DFT (r2SCAN) run on CaAu3Si2 (C2/m) finished: E_f = -0.42 eV atom⁻¹
r²SCAN+SOC run on Y2MnIr4P3 (P-4m2) finished: MAE per unit volume = 4.14 MJ/m³, magnetocrystalline energy = 4.2 meV per magnetic atom
r²SCAN+U run on NiTi3V2(PO4)6 (R3) finished: shear modulus G = 66.1 GPa, tensile modulus = 171 GPa, ν = 0.29, density = 3.32 g/cm^3, B = 137 GPa, universal anisotropy = 0.05
r²SCAN+rVV10 run on AgAuH2F8 (C2/m) finished: effective mass of holes at 8° to the c-axis = 10 m0, valence-band hole effective mass at an angle of 8° to the reciprocal axis a* = 23 m0, hole mass along the b-axis = 23 m0
DFT (r2SCAN) run on Hf3PdAl3Si2 (P-62m) finished: Hf 5d orbital occupancy per atom = 3.2, normalized first moment of the occupied Hf 5d projected density of states about EF = -2.69 eV, Pd 4d orbital occupancy per atom = 9.3, normalized first moment of the occupied Pd 4d projected density of states about EF = -4.81 eV, Al 3p orbital occupancy per atom = 2.3, normalized first moment of the occupied Al 3p projected density of states about EF = -4.21 eV
DFT (r2SCAN) run on BaSr2Ga (I4/mmm) finished: average QTAIM charge of Ba = 0.89 e, average QTAIM charge of Sr = 0.44 e, average QTAIM charge of Ga = -1.77 e
r²SCAN+rVV10 run on La10Bi3Te3 (P-62m) finished: spectral extent of optical hyperbolicity = 0.00 eV, avg. Im ε_inter for λ from 800 to 2500 nm = 27
r²SCAN+rVV10 run on CsTmMnTe3 (Cmcm) (remark: 4f levels left out) finished: distance to the convex hull = 0.0 meV atom⁻¹, density = 5.79 g/cm^3, total magnetization excluding 4f moments = 0.00 μB per formula unit, SOC-corrected formation energy = -1.303 eV atom⁻¹
DFT (r2SCAN) run on LuNiGe3 (Cmmm) finished: mean Lu Bader volume = 15.0 Å^3, mean Ni Bader volume = 14.0 Å^3, mean Ge Bader volume = 19.2 Å^3
DFT (r2SCAN) run on Zr3Co2 (Immm) finished: E_f = -0.11 eV atom⁻¹
r²SCAN+U+rVV10 run on V3SI3Br4 (Cm) finished: magnitude of ms(V) with SOC = 1.86 μ_B, total spin moment (SOC included) = 6.02 μB per formula unit
DFT (r2SCAN) run on Mg6CuSi (Amm2) finished: atomic volume = 19.5 A^3/atom